DFT results

[CCSD(T)//ωB97X-D3(BJ)] gas-phase dissociation PH2(SMe) → PH(SMe) + H (remark: not checked against measurements): BDE at 0 K = 3.13 eV
[PBE0-D3(BJ)//ωB97X-D3(BJ)] gas-phase dissociation nOctSH → CH2CH2CH2CH2CH2CH2SH + C2H5, parent molecule: 1-octanethiol (remark: not checked against measurements): BDE at 0 K = 3.60 eV
[PBE0-D3(BJ)//ωB97X-D3(BJ)] reaction AlCl(PH3)(g) → AlCl(g) + PH3(g) (remark: not checked against measurements): BDE at 0 K = 0.17 eV
[CCSD(T)//ωB97X-D3(BJ)] the gas-phase dissociation ZrI2 → ZrI + I (remark: not checked against measurements; a ground state's spin is unsure): BDE at 0 K = 3.96 eV